## ordered RbPbCl₁.₅I₀.₅Br in Pmm2
PBE results
effective mass of electrons: 0.23 m_e

## α-Ge₃N₄
LDA results
a: 8.172 Å
lattice parameter c: 5.908 Å
measured: a = 8.202, c = 5.941 Å (α)

## ordered Ge₁.₅Si₁.₅N₄ in P6̄, point defect In_Si, 1/6 substitution
MACE-MPA-0 (machine-learned potential) results
substitutional energy: 5.00 eV

## AlN in F4̄3m, point defect Ge_Al, 1/27 substitution
LDA results
theoretical maximum bandgap in the neighbourhood of the Fermi energy: 3.190 eV
theoretical occupied-unoccupied gap: 0.000 eV
measured: undoped AlN (zincblende, F-43m): band gap = 5.34 eV

## Ge2Si3 in P-1, Sb substituting for Ge (next to 2 Ge and 2 Si), 1 in 16
LDA results
remark: doubtful: it includes the strain energy of another functional's geometry
substitutional energy: 0.87 eV

## Pt2Mo-type Ni₂Mo in Immm, (001) surface, 3.8-Å-thick slab
PBEsol results
electronic density of states near the Fermi level (within about 0.2 eV): 2.159 states/eV per atom

## CdPb₄Te₅ in I4/m, (110) surface, 14.2-Å-thick slab
PBEsol results
theoretical minimum vertical band gap: 0.833 eV

## Ge₃C in R3m
AM05 results
remark: doubtful: it includes the strain energy of another functional's geometry
E_form: 0.57 eV/atom